Computed values

crystal; space group; system; theory; volume [Å³ per atom]
WKRb2O3F3; Fmm2; -; r²SCAN; 18
Na4Be2O7B2; C2; -; r²SCAN; 10
CaNiC2N2; R-3m; -; r²SCAN; 16
AlFeBi2O6; R3; -; GGA-PBE; 12
CuCs2Sb; Cmcm; -; HSEsol; 39
AlRe2Ta4Ge; P4/mmm; spin polarization neglected; r²SCAN; 16
LaSr3P3; C2; -; r²SCAN; 28
ThFeB; I41md; -; r²SCAN; 17
Ce3BaO4Cl4; P4mm; -; GGA-PBE; 20
Mn3GeO5; C222; -; r2SCAN+U; 14
Ru3La8I4; R-3m; -; r2SCAN+rVV10; 33
Fe5F14; C2; -; r2SCAN+U; 14
Os2Ru4Nd3P6; I4/mmm; -; r²SCAN; 17
Mn2CsSbS; I4mm; -; r²SCAN; 28
TiNa2Br6; R3; -; r2SCAN+rVV10; 29
PdSrSb; Pnma; -; r²SCAN; 25